First-principles data

InGaZnO$_{4}$ (P2/m, No. 10), Mg–Zn defect pair ($\mathrm{Mg_{Zn}}$–$\mathrm{Zn_{Ga}}$), ordered rows of gallium and zinc, defect charge -1; DFT (r2SCAN) (remark: such values missed their lab check, which had only other elements); defect-induced change in the 2p binding energy of one zinc atom 4.4 Å from the center of the defect (initial-state model, relative to the perfect crystal) -0.25 eV
hydrolysis of the Zr–N bond by liquid water in the Zr(OH)$_{3}$-NH$_{2}$ cluster model of an oxidized zirconium nitride surface, pure-water hydrolysis, 3 explicit water molecules added; ωB97M-V/SMD//B3LYP-D4 (remark: this method missed its lab check; the metal has fewer neighbors than in many solids, so may react far more easily than its film; the metal may hold too few waters; ωB97M-V's barriers on metals are below measured ones); Gibbs free energy barrier at 25 °C (largest rise from the reactants or any preceding minimum) 46.9 kJ mol⁻¹; log10 of the reaction rate per bond in 1/s from the Eyring equation for pure water at 25 °C 4.6
tetragonal WSi$_{2}$ (I4/mmm, No. 139); LAK (remark: not checked against measurements); resistivity–mean free path product for transport along a, constant-λ approximation 56.5 ×10⁻¹⁶ Ω m²; ρλ along the c axis at constant λ 48.9 ×10⁻¹⁶ Ω m²; orientation-averaged ρ₀λ figure of merit in the constant-mean-free-path approximation 53.7 ×10⁻¹⁶ Ω m²
quartz (SiO$_{2}$) (P3$_{2}$21, No. 154), Fe at an interstitial site ($\mathrm{Fe_{i}}$), charge +1, spin 3/2, about C2 symmetry, nucleus: O with 2 Si at 1.65 Å and 1 Fe at 2.11 Å, 2.11 Å from the atom with the most spin, mean of 2 alike; PBEsol on HSE06 geometries; ¹⁷O A$_{iso}$ -6.04 MHz; b(¹⁷O) in A∥ = a + 2b -1.32 MHz; ¹⁷O quadrupole coupling constant -4.56 MHz; spin density integrated over the atom's Voronoi cell 0.039 electrons
methylated silica glass (SiCOH) with three Si atoms for every two methyl groups (simulation cell Si$_{27}$C$_{18}$O$_{45}$H$_{54}$), reaction Si-O + H2S → Si-SH + H-O of one molecule with one Si-O bond, for one representative 1.62 Å Si–O bond, attacked Si coordinated by 4 O, leaving O by 2 Si, Si–O–Si angle 139°; r2SCAN on r2SCAN+rVV10 geometries (remark: the same calculation in r2SCAN+rVV10 missed its lab check on reaction energies; the glass is a bond-switching model); ΔE$_{rxn}$ (vs. free molecule + empty glass, negative = favourable) 1.00 eV
substitutional defect I_Se in an unsupported 1T-PtSe$_{2}$ sheet one monolayer thick; hybrid DFT (HSE06) (remark: the spin is unsure; such sites, shapes and spins missed their lab check); μ$_{spin}$, net, at charge -1 2 μB
monoclinic ZrO$_{2}$, Sn substituting for Zr ($\mathrm{Sn_{Zr}}$), charge-neutral; DFT (PBEsol); distance between Sn and its 4th closest O neighbour 2.14 Å; spring constant along the line from tin to the 4th closest oxygen atom 4.2 eV/Å²; distance between Sn and its 5th closest O neighbour 2.15 Å; spring constant along the line from tin to the 5th closest oxygen atom 3.8 eV/Å²; distance between Sn and its 6th closest O neighbour 2.20 Å; spring constant along the line from tin to the 6th closest oxygen atom 1.1 eV/Å²
Zr$_{3}$Au$_{2}$Al (Fd$\bar{3}$m, No. 227), r2SCAN lattice parameters and atomic positions; r2SCAN+SOC + Boltzmann transport with a constant mean free path (remark: the same calculation in r2SCAN missed its lab check); effective carrier density derived from the magnitude of the averaged Hall coefficient at 295 K 0.856 ×10²² cm⁻³; Hall mobility at 295 K normalized to a 1 nm mean free path 2.17 cm²/Vs